{"compound": "the reaction N2H4* → 2 NH2* on Mo(110) precovered with 1.7 PhEt per nm²", "system": "1.75 nm² cell, PhEt: ethylbenzene", "method": "harmonic transition-state theory on rev-vdW-DF2", "remark": "this method missed its lab check on clean surfaces' barriers; the search may have missed a lower arrangement of the layer; any barrier to entering the layer is left out", "base-10 logarithm of the reaction probability per incident gas molecule at 300 °C, if not blocked by the layer": 0.0}
{"compound": "reaction Ru(acac)2(CO)2* → Ru(CH3C(O)CHC(CH2)O)(acac)(CO)2* + H* on Ru(0001) precovered with 12.6 Si per nm²", "system": "1.59 nm² cell, acac: acetylacetonate", "method": "harmonic transition-state theory on rev-vdW-DF2", "remark": "this method missed its lab check on clean surfaces' barriers; the layer has a lower arrangement that the search missed; the barrier may be far too high, as the path may not begin at the reactant's lowest pose; the surface itself rearranges; the layer rearranges into a lower form than its reference; the search may have missed a lower arrangement of the layer; only an estimate, as no saddle converged; may be too fast, as any rise to the separated fragments isn't counted", "log10 of the reactive uptake coefficient per gas-surface collision at T = 300 °C": -6.3}